Calculated properties

SiO₂ (amorphous) with 2.1 × 10¹⁴ OSiMe3/cm² and 2.1 × 10¹⁴ OH/cm², etch step (*O)3Si(OH) + HCl(g) → (*O)2SiCl(OH) + *OH (HCl breaking the Si-O back bond), Si center with Si-O distances of 1.61, 1.61, 1.62 and 1.65 Å before reaction, 1.65 Å bond cleaved, 1.45 nm² simulation cell
functional: r2SCAN+rVV10
remark: one patch of a glass that a learned potential made; one site of one small amorphous model; the reference surface relaxed to a lower form; charges from the smooth valence density
net Bader charge on the atoms originating from the gas at the transition state: -0.04 e
summed Bader partial charge of the atoms supplied by the gas (after reaction, before product desorption): -0.08 e